First-principles data

Task: estimate the HSE06 result for an adatom of Zr on free-standing monolayer 2H-MoSe2 (remark: the same atoms are lower as another defect; such sites, shapes and spins missed their lab check).
Answer: vertical height of Zr above the outermost atomic layer of the monolayer, charge state +1 1.71 angstrom, Bader (QTAIM) charge of the Zr atom, q = +1 1.21 e, total spin magnetization for charge state 0 4 μB, dNN(Zr–Se), q = 0 2.56 angstrom, vertical height of Zr above the outermost atomic layer of the monolayer, charge state 0 1.66 angstrom and Bader (QTAIM) charge of the Zr atom, q = 0 1.13 e